The complex formed by beryllium at an interstitial site and iron on the gallium site (Beᵢ–Fe_Ga) in wurtzite GaN (space group P6₃mc, No. 186) (charge +2, Cs symmetry, local vibrational mode: the 3rd highest of 5, in a phonon gap) was studied in r2SCAN, where its share of the mode's kinetic energy (on a Ga 2.27 Å from the defect's Be, the lower in share of 2 such) equals 0.03 and its angle of the motion from the c axis (for the defect's Be) equals 1 degrees.